Simulation summary

r2SCAN predicts that orthorhombic La2Pd3TiGe4 [C222, no. 21] has a density of states within about 0.4 eV of the Fermi energy of 0.456 states/eV per atom. PBEsol+U gives bromine incorporated on the tellurium sublattice (site 1 of 2) in monoclinic Cu2Al2STe3 [C2, no. 5] (1-in-12 replacement) a calculated max. energy gap near EF of 1.139 eV and a calculated HOMO-LUMO energy gap ΔEHL of 0.000 eV. r²SCAN+D3(BJ)-ATM predicts that the (11-20) surface of Mg2LaAu4Zn [R-3m] (6.8 Å film) has a density of states within about 0.2 eV of the Fermi energy of 0.569 states/eV per atom. HSE06 predicts that La3Y3P2As4 [C2] (remark: doubtful: it includes the strain energy of another functional's geometry) has an excess enthalpy over a mechanical mixture of Immm La3PAs2 and Immm Y3PAs2 of 24.66 meV/atom. HSE06 gives rhombohedral Hf2PtNiSi2 [R3m, no. 160] a calculated E_gap of 1.18 eV. PBEsol predicts that rhodium incorporated on the cobalt sublattice in L21 Co2FeSi (1-in-16 replacement) has a substitution energy E_sub of 0.10 eV. PBEsol predicts that the (0 1 0) orthorhombic BeZnSe2 surface [Pmc21, no. 26] (d_slab = 19.8 Å) has a conduction band minimum below the vacuum level of 3.27 eV. r2SCAN gives W substituting for V in A15 V3Pt [Pm-3n] (1 in 24) a substitution energy E_sub of 0.73 eV. r2SCAN gives cobalt incorporated on the manganese sublattice in cubic MnFe2Si [Fm-3m, no. 225] (1-in-8 replacement) a density of states within about 0.4 eV of the Fermi energy of 0.725 states/eV per atom, a spin polarization near the Fermi level of 71.18 %, a net spin magnetic moment per cell of 26.01 μB and a highest spin magnetic moment among all atomic sites of 2.780 μB. LDA gives a neutral Ti interstitial in Ti2S3 [P-31c] (40-atom cell) a density of states within about 0.4 eV of the Fermi energy of 0.727 states/eV per atom. r2SCAN gives TaRu2Pt [P4/mmm] a density of states within about 0.4 eV of the Fermi energy of 0.719 states/eV per atom. r2SCAN predicts that hexagonal Mn2Ni3Si [P63/mmc, no. 194] has a density of states within about 0.4 eV of the Fermi energy of 0.466 states/eV per atom, a spin polarization near the Fermi level of -9.86 % and a highest spin magnetic moment among all atomic sites of 3.942 μB. r2SCAN predicts that a neutral vacant nickel site (next to 6 Co, 3 In and 2 Sb) in hexagonal Co2Ni2InSb [P-6m2, no. 187] (vs. pure elements, 36 atoms/cell) (remark: not the ground state; doubtful) has an energy of formation of -0.37 eV. HSE06 gives rhombohedral CsCrSe2 [R3m, no. 160] a volume of 26.4 A^3/atom. MACE-MPA-0+D3(BJ) (machine-learned potential) gives orthorhombic Ga3AlBAs5 [Imm2, no. 44] a formation energy from the elements of -0.17 eV/atom. HSE06 predicts that Nb3Rh7 [P-1] has a density of states within about 0.4 eV of the Fermi energy of 0.499 states/eV per atom. HSEsol gives the (1 0 0) monoclinic Sc5Co surface [C2/m, no. 12] (d_slab = 10.1 Å) a workfunction of 3.20 eV. HSE06 predicts that the (1 1 0) cubic BaPdSn surface [P213, no. 198] (d_slab = 10.0 Å) has a calculated E_gap of 0.00 eV. LDA predicts that sulfur incorporated on the iodine sublattice in a sheet of CaTlTeI (1-in-9 replacement) (remark: doubtful) has a conduction band minimum below the vacuum level of 6.13 eV. PET-OMat-S (machine-learned potential) gives the (1 0 1) tetragonal NdFe2Si2 surface [I4/mmm, no. 139] (d_slab = 3.7 Å) a surface energy γ of 1.88 J/m^2. HSE06 gives cubic K2NbSnO6 [Fm-3m, no. 225] a density of states within about 0.4 eV of the Fermi energy of 0.404 states/eV per atom. PBEsol gives monoclinic InGa2Al2B3P8 [P2, no. 3] an electron effective mass of 0.38 m0. optB88-vdW gives arsenic incorporated on the oxygen sublattice in monoclinic AgNCO [P21/m, no. 11] (1-in-8 replacement) a net spin magnetic moment per cell of 1 μB and a highest spin magnetic moment among all atomic sites of 0.383 μB. SOGGA predicts that molybdenum incorporated on the ruthenium sublattice in tetragonal Ti4RuNi3 [P4/mmm, no. 123] (1-in-4 replacement) (remark: doubtful: it includes the strain energy of another functional's geometry) has a substitution energy E_sub of 0.82 eV. PBEsol gives Y3ScAl4O12 [Pm] a volume of 9.9 A^3/atom. PBEsol+DMFT gives monoclinic Co3NiSe4S4 [C2/m, no. 12] a calculated E_gap of 0.00 eV. r2SCAN predicts that silicon incorporated on the aluminum sublattice in hexagonal PtZn2Al [P63/mmc, no. 194] (1-in-8 replacement) has a density of states within about 0.4 eV of the Fermi energy of 0.192 states/eV per atom. LAK predicts that silicon incorporated on the tin sublattice in tetragonal SnS2 [I41/amd, no. 141] (1-in-8 replacement) (remark: doubtful: it includes the strain energy of another functional's geometry) has a substitution energy E_sub of 0.23 eV. vdW-DF3-opt2 gives the (11-20) hexagonal NaGaSi surface [P63/mmc, no. 194] (d_slab = 8.2 Å) a conduction band minimum below the vacuum level of 3.79 eV. HSE06 gives rhombohedral PtPd2Ge4 [R-3m, no. 166] a density of states within about 0.4 eV of the Fermi energy of 0.293 states/eV per atom. HSE06 gives the (1 0 0) orthorhombic PtAl3 surface [Pnma, no. 62] (d_slab = 13.7 Å) a calculated E_gap of 0.00 eV. LDA predicts that the neutral nitrogen interstitial in rhombohedral Ca5Y3S8 [R-3m, no. 166] (supercell of 32 atoms) has a density of states within about 0.4 eV of the Fermi energy of 0.189 states/eV per atom.